Simulation summary

r²SCAN run on Ti3V3Au2 (space group R32), 197Au Mössbauer resonance finished: quadrupole splitting (Au) = -0.26 mm/s, field gradient Vzz (Au) = -2.47 ×10²¹ V/m², field gradient's asymmetry (Au) = 0.00
HSE06 run on KPu2S6 (space group Immm) finished: calculated band gap = 0.29 eV